Compound & Space group & System & Functional & Remark & Computed E_LUMO − E_HOMO [eV] \\
\hline
orthorhombic GeSi11 & C222, orthorhombic & neutral silicon vacancy (V_Si) (site 1 of 5), 24-atom cell & DFT-PBEsol & - & 0.000 \\
triclinic SnGe3Si12 & P1, triclinic & neutral silicon vacancy (V_Si) (site 2 of 12), 48-atom cell & MS0 & doubtful: the moment doesn't fit the electron count, so bands are partly filled on this k-mesh & 0.000 \\
ScNiAlO4 & Imma & neutral Ni vacancy, 28-atom cell & DD-r2SCANH & not the ground state; doubtful: the k-mesh, or the interpolation on it, may be too coarse & 0.603 \\
2H-MoTe2 & P63/mmc & Sc substituting for Mo, 1 in 8 & rVV10 & doubtful: the moment doesn't fit the electron count, so bands are partly filled on this k-mesh & 0.000 \\